Computed values

We ran LAK on r2SCAN geometries on an O atom (bonded to 1 In, 1 Ga and 1 Zn; 2.28 Å from the defect) at interstitial H (charge -1; as a hydroxyl; nearest metals Zn at 2.6 Å, Ga at 2.6 Å, In at 2.8 Å, Ga at 2.9 Å and Zn at 3.3 Å) in amorphous 3:2:1 indium-gallium-zinc oxide (remark: such values missed their lab check; a learned potential made the glass; metals trap two of the electrons, and in HSE06 such forms are almost never as stable as charge +1; includes a lasting rearrangement of the glass) and found that its quadrupole coupling C_Q of ¹⁷O is -3.13 MHz.
When CH3 on an a-HfO2 surface with an OH density of 6.7 nm⁻² (coverage 0.84 per nm², intact) is calculated with rev-vdW-DF2//r2SCAN+rVV10 (remark: not checked against measurements; one small patch, and a learned potential made the glass), the adsorption energy (negative if bound) is -0.20 eV.
When Si-substituted Pca2₁ Hf0.5Zr0.5O2, 3.12% of cation sites (stress-free, one quasi-random Zr16Hf15SiO64 cell) is calculated with r2SCAN+rVV10 (remark: not checked against measurements), the mean optical permittivity is 4.87.
We ran DFT-PBEsol on Mg at the Σ7 (21-30)[0001] symmetric tilt grain boundary in hcp Ru (one solute atom per 0.61 nm²) (remark: only its sign in r2SCAN was checked against measurements; the host has moments that may be an artifact) and found that its Rice-Wang change in the work of separation per solute atom (negative if embrittling) (solute left where the cleavage finds it) is -0.44 eV.
When the reaction 8 RuAl(s) + Ru3(CO)12(g) → 4 Al2O3(s) + 11 Ru(s) + 12 C(s) is calculated with optB88-vdW//rev-vdW-DF2 (remark: this method missed its lab check, putting depositions too far uphill), the electronic reaction energy is -38.18 eV, the reaction free energy with each gas at 1 bar (200 °C) is -34.37 eV, the reaction free energy with each gas at 1 bar (300 °C) is -33.61 eV and the reaction free energy with each gas at 1 bar (400 °C) is -32.82 eV.
When gaseous SbO2⁻ (singlet, anion of: antimony dioxide) is calculated with ωB97X-D3(BJ), the Hirshfeld charge on the Sb atom is 0.19 e and the Hirshfeld charge on each O atom is -0.60 e.
We ran harmonic transition-state theory on optB88-vdW//rev-vdW-DF2 on the elementary step Al(CH3)Cl2* + * → AlCl2* + CH3* on Ni(111) (remark: the same calculation in rev-vdW-DF2 missed its lab check on barriers; a bond is so stretched that an adsorbate may be little more than its pieces; no saddle, as the path falls straight to the products) and found that its log10 of the forward rate constant in s⁻¹ (200 °C) is 9.4, its log10 of the forward rate constant in s⁻¹ (300 °C) is 9.8 and its log10 of the forward rate constant in s⁻¹ (400 °C) is 10.1.
We ran LAK ΔSCF on r2SCAN geometries on an In atom (with a share of the trapped electrons; neighbours O at 2.11, 2.18, 2.19 and 2.39 Å; nearest metal In at 2.72 Å; 3.56 Å from the defect) at interstitial H (charge -1; as a hydroxyl; nearest metals Ga at 2.4 Å, Zn at 2.6 Å, In at 2.8 Å, Zn at 3.3 Å and Zn at 3.4 Å) in amorphous InGaZnO4 of low density (4.75 g/cm³) (remark: not checked against measurements; a learned potential made the glass; metals trap two of the electrons, and in HSE06 such forms are almost never as stable as charge +1; includes a lasting rearrangement of the glass; without the cell's charged background, about 0.2 eV higher per unit of positive charge) and found that its core-level In 3d binding-energy shift (relative to its element's mean in the defect-free film) is -0.47 eV.